Computed values

Crystal	Symmetry	System	Method	Remark	Result
zinc telluride	-	Ga_i migration, charge state +1	RPA+ on HSE06's orbitals	this method missed its lab check	3D migration barrier 1.18 eV
AgGaTeS	Cc	(221) face, outermost layer AgS, subsurface AgGa2Te2S, from the bulk band edges	r2SCAN+rVV10	-	CBM depth below vacuum 4.3 eV
Cu6Zn3Sn3Se4S8	Cm	fluorine dopant on a sulfur site, 4b (0.21 0.24 0.93), allowed μi giving the lowest defect E_form	r2SCAN with HSE06 band edges	further charges may be stable	E_form (EF at midgap) 1.28 eV
PdTe2O5	C2/c	(100) surface, ending in Te over 2 O	r2SCAN+rVV10	-	theoretical electronic band gap of the surface 0.91 eV
Dy5S7	C2/m	(010) surface, ending in Dy5S7 over Dy5S7	r²SCAN	-	average surface stress (fxx + fyy)/2 (positive in tension) 0.7 N/m
KZn4P3	R-3m	aluminum dopant on a zinc site, growth environment most conducive to this defect, lattice site 6c (0, 0, 0.41)	r2SCAN with HSE06 band edges	further charges may be stable	defect formation energy of the +1 charge state for EF at the valence band edge -0.29 eV; defect formation energy of the 0 charge state for EF at the valence band edge 0.90 eV
Bi3SbSe6	P2_1/m	-	HSE	-	theoretical band gap energy Eg of the free-standing monolayer 1.49 eV
NiAs-type PtSn	P6_3/mmc	(0001) face, outermost layer a half-occupied layer of Sn, subsurface Pt	r²SCAN	-	surface energy 1.6 J/m2